First-principles data

NbRu5CoAl5 in I-4m2 by r2SCAN+rVV10 => volume 13.3 Å³ per atom
TaW2C2 in P63/mmc by DFT-PBEsol => volume 12.3 Å³ per atom
MoWSi4 in P4/nmm, +1% (001) biaxial strain by DFT-r2SCAN => volume 13.6 Å³ per atom
KAu2PSe4 in I222 by DFT-HSE06 => volume 29.6 Å³ per atom
ScZr5 in Cm by DFT-HSE06 => volume 23.6 Å³ per atom
Sc3Fe2Mn6Ni in R-3m by PET-OMat-S (machine-learned potential) => volume 13.7 Å³ per atom
Nb6V in R-3 by DFT-r2SCAN => volume 17.4 Å³ per atom
ScAu6Zn in C2/m, P4/mmm order by DFT-PBEsol => volume 16.9 Å³ per atom